According to MACE-MPA-0 (machine-learned potential), Zr substituting for Hf in HfMn4In in F-43m (1 in 4) has an energy of substitution of 0.07 eV.

At the PBEsol level, Zn at the Cu position (site 2 of 4) in PdCu4 in P4_2/m, #84 (1 in 32) shows an energy of substitution of -0.65 eV.

According to r2SCAN, Li at the Zn position in ScZr2Rh4Zn in R-3m, #166 (1 in 4) has an energy of substitution of 0.31 eV.

At the HSE06 level, Au substituting for Rh (14-fold site) in Rh3Ga4 in R-3m (1 in 12) shows an energy of substitution of 1.45 eV.

At the r²SCAN+SOC level, P at the Te position (site 3 of 3) in Zr5Te6 in P-3m1, #164 (1 in 18) (remark: doubtful: it includes the strain energy of another functional's geometry) shows an energy of substitution of -0.14 eV.

At the BEEF-vdW level, Bi substituting for Ti (site 1 of 2) in γ-Ti3O5 in C2/c (1 in 12) (remark: doubtful: it includes the strain energy of another functional's geometry) shows an energy of substitution of 5.26 eV.

According to PBEsol, Ta substituting for Hf in CrHfAs2 in P-3m1 (1 in 8) has an energy of substitution of 1.14 eV.

According to mBEEF, Hg at the Ga position (site 1 of 2) in SrGa4O7 in C2/c, #15 (1 in 8) (remark: doubtful: it includes the strain energy of another functional's geometry) has an energy of substitution of 6.15 eV.

At the LDA level, Fe substituting for Cu (site 2 of 2) in Ni2Ag2Cu2Al9 in P3m1 (1 in 6) (remark: doubtful: it includes the strain energy of another functional's geometry) shows an energy of substitution of -0.79 eV.

At the r²SCAN+D3(BJ) level, O at the N position (site 2 of 2) in B5N4P in Imm2, #44 (1 in 20) (remark: doubtful: it includes the strain energy of another functional's geometry) shows an energy of substitution of 1.43 eV.

At the MACE-MPA-0 (machine-learned potential) level, Sn at the As position in In2Al2P3As in Fmm2, #42 (1 in 4) shows an energy of substitution of 1.48 eV.

At the r2SCAN level, S at the O position (site 2 of 2) in Mg5VO6 in C2/m, #12 (1 in 18) (remark: doubtful: two programs disagree under PBEsol) shows an energy of substitution of 4.93 eV.

At the PBEsol level, P at the C position (site 7 of 8) in W3Si5C8 in Pm, #6 (1 in 16) shows an energy of substitution of -0.05 eV.

At the r²SCAN+rVV10 level, Cr at the Fe position in Mn3FeP2 in Pm, #6 (1 in 4) (remark: doubtful: it includes the strain energy of another functional's geometry) shows an energy of substitution of 0.30 eV.

According to LDA, As at the O position in AgNCO in P2_1/m, #11 (1 in 8) (remark: doubtful: it includes the strain energy of another functional's geometry) has an energy of substitution of 2.02 eV.

According to PET-OMat-S (machine-learned potential), Al at the In position in SrNi4In2 in I4/mcm, #140 (1 in 8) has an energy of substitution of -0.71 eV.

At the HSE06 level, Ta substituting for Cr in FrCrN2 in Fd-3m (1 in 8) (remark: doubtful: it includes the strain energy of another functional's geometry) shows an energy of substitution of -2.75 eV.

At the MACE-MPA-0 (machine-learned potential) level, C substituting for N (next to 2 Ru) in La2RuN3 in Immm (1 in 15) shows an energy of substitution of 1.50 eV.

According to r2SCAN, N at the O position (next to 3 Mg and 1 Zn) in MgZnO2 in Pmc2_1, #26 (1 in 16) has an energy of substitution of 5.69 eV.

At the PBEsol level, Rb at the K position in K2SrCd2O4 in C2/m, #12 (1 in 6) shows an energy of substitution of 0.15 eV.

According to r²SCAN-L, Br at the Se position (5-fold site) in SrYAgSe3 in Cmcm, #63 (1 in 18) (remark: doubtful: it includes the strain energy of another functional's geometry) has an energy of substitution of 0.86 eV.

According to AM05, Bi at the Sb position in Al5NAs3Sb in P1, #1 (1 in 4) (remark: doubtful: it includes the strain energy of another functional's geometry) has an energy of substitution of 0.63 eV.

At the r2SCAN level, Zn substituting for Ni in Ti4NiCu in P4/mmm (1 in 4) shows an energy of substitution of 0.50 eV.

According to HSE06, Ga at the Sn position (11-fold site) in LaRhSn5 in P4/mmm, #123 (1 in 20) (remark: doubtful: it includes the strain energy of another functional's geometry) has an energy of substitution of -0.40 eV.

At the rev-vdW-DF2 level, Ir at the Te position in hexagonal gallium telluride (1 in 16) (remark: doubtful: it includes the strain energy of another functional's geometry) shows an energy of substitution of 3.00 eV.

According to r²SCAN+rVV10, W substituting for Mn (next to 4 Co and 4 Mn) in Mn2CoAl in F-43m (1 in 16) (remark: doubtful) has an energy of substitution of 0.82 eV.

At the HSE06 level, S substituting for As (site 2 of 2) in In5P2As3 in F222 (1 in 9) shows an energy of substitution of 0.42 eV.

According to optB88-vdW, W at the Mo position (next to 6 Mo and 2 Ta) in TaMo8 in I4/mmm, #139 (1 in 24) (remark: doubtful: it includes the strain energy of another functional's geometry) has an energy of substitution of 0.04 eV.

At the r²SCAN+D3(BJ)+SOC level, As at the Se position in tetradymite-type Sb2SeTe2 in R-3m, #166 (1 in 13) (remark: doubtful: it includes the strain energy of another functional's geometry) shows an energy of substitution of 1.02 eV.

According to r²SCAN+rVV10, Si at the P position in TiP2O6F2 in P-3, #147 (1 in 6) has an energy of substitution of 1.11 eV.

At the HSE06 level, Bi at the Hg position in HgZn2S3 in P2_1, #4 (1 in 4) (remark: doubtful: it includes the strain energy of another functional's geometry) shows an energy of substitution of 1.69 eV.

According to HSE06, As at the Sn position in IrSnSe in P2_1/c, #14 (1 in 12) (remark: doubtful: it includes the strain energy of another functional's geometry) has an energy of substitution of 0.79 eV.